TiNbV2N4 (space group P4/mmm), in the unit cell of ZrNbV2N4
functional: HSE
magnetic moment per atom: 0.4 μB/atom

LiNi5 (space group R32)
functional: r²SCAN
calculated energy band gap: 0.0 eV

Sc4SiPS2 (space group F222)
functional: GGA-PBEsol
cell volume per atom: 18 Å³/atom

LiVRuSi (space group F-43m), in the unit cell of LiTaRuSi
functional: GW (G0W0 from r2SCAN)
calculated lowest direct bandgap: 1.307 eV